Relaxed structures from a DFT study of these cases:
- bulk polar (Pca21) Hf0.5Zr0.5O2; ordered alloy, stress-free
- bulk bcc Nb; stress-free
- a shorted capacitor of polar (Pca21) Hf0.5Zr0.5O2 (001) between Nb(110) electrodes; 8 cation planes thick, ordered alloy, bcc Nb strained to fit the film, abrupt single-domain model

They can include metastable forms, forms that only their symmetry keeps from distorting, and reference structures, such as a clean host or a free molecule. Many lattices were held, and may come from another functional. Learned potentials proposed many of the starting structures, and made any amorphous part.

A periodic stack of film and electrode (24 Hf, 55 Nb, 96 O and 24 Zr atoms), relaxed in r2SCAN+rVV10 with its third lattice vector free:
199
Lattice="5.2453 0 0 0.0046 15.1053 0 0.5721 -2.947 32.6371" pbc="T T T"
O 3.192 10.897 0.319
O 3.379 1.032 0.648
O 0.633 11.726 0.641
O 0.764 1.669 0.662
O 3.375 5.989 0.74
O 0.733 6.618 0.652
O 3.969 13.67 1.003
O 1.352 9.027 1.058
O 1.317 14.167 1.142
O 4.004 3.64 1.194
O 1.365 4.01 1.189
O 3.991 8.651 1.173
Zr 2.741 0.011 2.409
Hf 0.118 7.655 2.402
Zr 2.718 10.021 2.383
Hf 0.111 12.762 2.394
Hf 0.151 2.676 2.455
Zr 2.76 5 2.476
O 1.874 11.76 3.045
O 4.532 0.966 3.129
O 4.472 11.046 3.052
O 1.892 1.682 3.164
O 4.516 6.016 3.219
O 1.879 6.714 3.152
O 1.152 9.072 3.628
O 3.807 13.716 3.617
O 3.829 3.629 3.723
O 1.175 4.032 3.728
O 3.789 8.686 3.676
O 1.171 14.101 3.664
Hf 5.041 -0.03 4.935
Hf 5.013 10.029 4.911
Zr 2.41 12.721 4.915
Zr 2.415 2.661 4.997
Hf 5.036 4.996 4.998
Zr 2.411 7.686 4.959
O 3.274 0.934 5.622
O 3.265 11 5.596
O 0.63 11.736 5.588
O 0.641 1.663 5.678
O 3.274 5.983 5.682
O 0.655 6.691 5.702
O 3.988 8.664 6.212
O 1.332 9.071 6.195
O 3.986 13.691 6.164
O 1.346 14.09 6.177
O 3.98 3.631 6.254
O 1.339 4.032 6.254
Hf 5.362 12.722 7.435
Zr 2.734 -0.03 7.459
Hf 5.374 2.669 7.502
Zr 2.745 5.02 7.521
Hf 5.372 7.709 7.491
Zr 2.752 10.036 7.473
O 4.52 11.014 8.149
O 1.893 11.766 8.087
O 4.515 0.959 8.15
O 1.892 1.699 8.163
O 4.516 6.012 8.226
O 1.876 6.726 8.211
O 3.813 13.695 8.69
O 1.167 14.098 8.687
O 3.821 3.643 8.778
O 1.174 4.04 8.782
O 3.818 8.658 8.757
O 1.176 9.075 8.759
Hf 5.032 -0.046 9.955
Zr 2.406 2.667 10.028
Hf 5.035 5.005 10.039
Zr 2.402 7.714 10.048
Hf 5.009 10.018 10.019
Zr 2.406 12.697 9.963
O 3.258 0.925 10.608
O 3.227 10.958 10.623
O 0.599 11.758 10.599
O 0.629 1.666 10.712
O 3.277 5.987 10.74
O 0.655 6.69 10.784
O 1.317 -1.012 11.186
O 3.975 13.693 11.203
O 3.989 3.638 11.314
O 1.342 4.04 11.313
O 3.961 8.641 11.316
O 1.32 9.073 11.317
Zr 2.709 -0.032 12.43
Hf 5.4 2.667 12.548
Hf 5.356 12.702 12.459
Zr 2.761 5.034 12.567
Hf 5.378 7.723 12.581
Zr 2.761 10.066 12.584
O 1.935 11.847 12.996
O 4.578 10.943 13.073
O 4.476 0.969 13.16
O 1.935 1.723 13.158
O 4.525 6.007 13.342
O 1.893 6.739 13.316
O 1.159 -0.971 13.693
O 3.779 13.702 13.704
O 3.866 3.627 13.855
O 1.232 4.072 13.861
O 3.873 8.632 13.882
O 1.18 9.098 13.88
Hf 4.962 -0.09 14.916
Zr 2.334 12.737 14.98
Zr 2.401 2.65 15.085
Hf 5.024 4.923 15.109
Zr 2.387 7.811 15.129
Hf 4.959 10.076 15.128
O 3.066 10.888 15.325
O 0.479 11.906 15.342
O 0.689 1.608 15.5
O 3.501 1.164 15.961
O 1.049 6.344 15.988
O 3.681 6.314 15.987
O 3.845 -1.374 16.2
O 1.176 -0.857 16.216
O 3.811 3.764 16.408
O 1.129 8.961 16.434
O 1.183 3.816 16.455
O 3.784 8.758 16.461
Hf 5.08 2.281 17.292
Hf 5.063 7.436 17.36
Hf 5.313 12.804 17.35
Zr 2.437 5.168 17.475
Zr 2.644 10.259 17.535
O 2.074 12.253 17.548
Zr 2.659 -0.234 17.596
O 4.666 10.921 17.586
O 4.416 0.628 18.342
O 1.576 1.505 18.268
O 4.233 5.772 18.491
O 1.555 6.963 18.511
Nb 4.959 11.005 19.732
Nb 2.12 12.542 19.747
Nb 4.45 -1.214 19.995
Nb 1.249 2.955 20.002
Nb 0.748 5.589 20.048
Nb 3.233 7.088 20.02
Nb 3.643 4.269 20.117
Nb 0.491 8.372 20.106
Nb 1.54 0.19 20.17
Nb 3.957 1.564 20.159
Nb 2.704 9.836 20.352
Nb 0.675 -1.927 22.368
Nb 3.043 -0.548 22.422
Nb 3.585 11.84 22.363
Nb 5.42 0.854 22.484
Nb 2.559 2.255 22.509
Nb 5.007 3.603 22.485
Nb 2.199 5.003 22.52
Nb 4.6 6.36 22.513
Nb 1.764 7.717 22.533
Nb 4.15 9.088 22.549
Nb 1.198 10.48 22.49
Nb 4.458 -1.228 24.838
Nb 5.043 11.18 24.844
Nb 2.125 12.534 24.834
Nb 1.592 0.142 24.87
Nb 3.992 1.52 24.91
Nb 1.16 2.918 24.933
Nb 3.59 4.294 24.913
Nb 0.735 5.693 24.913
Nb 2.704 9.797 24.932
Nb 3.167 7.044 25.008
Nb 5.576 8.428 24.962
Nb 2.08 4.889 27.213
Nb 0.672 -1.88 27.31
Nb 3.006 -0.537 27.321
Nb 5.377 0.834 27.345
Nb 2.57 2.179 27.303
Nb 4.972 3.593 27.327
Nb 4.221 9.171 27.334
Nb 1.265 10.531 27.299
Nb 3.571 11.89 27.291
Nb 4.583 6.421 27.479
Nb 1.847 7.761 27.483
O 2.809 6.151 28.785
Nb 4.415 -1.25 29.729
Nb 3.87 1.522 29.743
Nb 1.288 2.995 29.673
Nb 3.737 4.352 29.66
Nb 2.731 9.954 29.702
Nb 5.029 11.216 29.717
Nb 2.123 -2.517 29.788
Nb 1.435 0.099 29.776
Nb 0.914 5.871 29.83
Nb 5.663 8.538 29.802
Nb 3.369 7.371 30.404
O 4.837 3.019 30.95
O 1.422 10.903 31.202
O 4.811 0.321 31.288
O 2.092 1.515 31.264
O 4.492 5.657 31.25
Zr 3.033 -0.266 32.535
Zr 2.921 9.773 32.549
Hf 5.65 -2.894 32.578
Hf 5.628 1.997 32.571
Zr 3.043 4.67 32.581
Hf 5.64 7.09 32.572
